Calculated properties

monoclinic Au₂Al (C2/c)
functional: EAM (force field)
average volume per atom: 17.1 A^3/atom

orthorhombic Ti₅Ru₆ (Immm), +1% biaxial strain in the (100) plane
functional: r2SCAN meta-GGA
density of electronic states g(E) within roughly 0.4 eV on either side of the Fermi level: 0.661 states/eV per atom
strain energy per atom: 2.483 meV atom⁻¹
average of the two in-plane principal stresses (tension taken as positive): 3.029 GPa

orthorhombic As₂SeO₆ (Ccce)
functional: DFT (PBEsol)
strong optical absorption onset E_onset at 10 μm⁻¹: 2.558 eV
R at 589 nm: 27.19 %
589 nm refractive index: 3.179
extinction coefficient at 589 nm: 0.028
193 nm refractive index: 1.670
extinction coefficient at 193 nm: 1.828

trigonal ScInSi₂ (P-3m1)
functional: DFT (PBEsol)
lowest optical phonon frequency at Γ (imaginary shown as negative): 64.11 cm⁻¹

rhombohedral CsInI₃ (R-3)
functional: DFT (PBEsol)
E_f: -1.13 eV per atom

orthorhombic Pb₂Bi₂S₇ (Imma)
functional: DFT (PBEsol)
remark: doubtful
density of electronic states g(E) within roughly 0.4 eV on either side of the Fermi level: 0.262 states/eV per atom

rhombohedral Ba₄CaTe₅ (R-3m), +3% biaxial strain in the (0001) plane
functional: DFT (PBEsol)
strain energy per atom: 9.943 meV atom⁻¹
average of the two in-plane principal stresses (tension taken as positive): 1.328 GPa

Ba2SrCdTe4 (P2/m)
functional: r2SCAN meta-GGA
E_f: -1.60 eV per atom